Calculated properties

o-hafnium oxide [Pca2_1, orthorhombic], Pd_i center by r2SCAN with HSE06 band edges (remark: a lower state may be missing; less sure for a partly filled d or f shell; a charge may not be stable; the host's gap may be too narrow) => ε(-2/-3) − Ev 5.44 eV, Ec − ε(-2/-3) 0.64 eV, ε(-3/-4) − Ev 5.50 eV, Ec − ε(-3/-4) 0.59 eV